The (111) surface of Pb4O3Br2 in Ccce (against: water) was studied in band alignment (HSE06, as a correction to r2SCAN+rVV10) (remark: about 0.4 eV more on a face of like energy), where its CBM energy above the H⁺/H₂ level at pH 7 (HSE06) equals 0.75 eV.

The (10-14) face of NaInS2 in R-3m, #166 (against: water) was studied in band alignment (HSE06, as a correction to r2SCAN+rVV10), where its CBM energy above the H⁺/H₂ level at pH 7 (HSE06) equals 0.88 eV, its OER driving force of photogenerated holes at pH 7 from HSE06 equals 0.78 eV and its HSE06 limiting driving force for water splitting at pH 7 on the most stable surface equals 0.78 eV.

The (0001) face of Mg2Ga4O2S5Cl2 in P-3m1, #164 (against: water) was studied in band alignment (HSE06, as a correction to r2SCAN+rVV10), where its CBM energy above the H⁺/H₂ level at pH 7 (HSE06) equals -3.43 eV, its OER driving force of photogenerated holes at pH 7 from HSE06 equals 3.89 eV and its lower of the HSE06 driving forces for hydrogen and oxygen evolution at pH 7 equals -3.43 eV.

The (10-10) face of wurtzite carborundum (against: water) was studied in band alignment (HSE06, as a correction to r2SCAN+rVV10), where its CBM energy above the H⁺/H₂ level at pH 7 (HSE06) equals 0.97 eV, its OER driving force of photogenerated holes at pH 7 from HSE06 equals 0.93 eV and its HSE06 limiting driving force for water splitting at pH 7 on the most stable surface equals 0.93 eV.